First-principles data

formula & space group & system & theory & remark & result \\
\hline
CsRbPbBrI5 & No. 44 & - & PBE+SOC & doubtful & density of states within about 0.2 eV of the Fermi energy 0.338 states/eV per atom \\
RbGaCuAs2 & No. 115 & at a pressure of 4 GPa & rSCAN & doubtful & density of states within about 0.2 eV of the Fermi energy 0.184 states/eV per atom \\
Ti3AlSi & No. 221 & - & rVV10 & - & density of states within about 0.2 eV of the Fermi energy 0.846 states/eV per atom \\
A7 Sb & - & uniaxial strain ε = -0.75% along [0001] & PBE+SOC & doubtful: the k-mesh, or the interpolation on it, may be too coarse & density of states within about 0.2 eV of the Fermi energy 0.061 states/eV per atom \\
ordered Ba0.5Ca0.5NbO3 & No. 123 & - & revPBE & doubtful & density of states within about 0.2 eV of the Fermi energy 0.247 states/eV per atom \\
TiMo3 & Cmmm & - & LDA & - & density of states within about 0.2 eV of the Fermi energy 0.862 states/eV per atom; mean Fermi velocity ⟨vF⟩ 4.686 10⁵ m/s \\
ordered Zr0.25Ti0.75N & No. 221 & - & r2SCAN & - & density of states within about 0.2 eV of the Fermi energy 0.425 states/eV per atom \\
LaLi6Sc & No. 166 & - & PBEsol & - & density of states within about 0.2 eV of the Fermi energy 1.280 states/eV per atom \\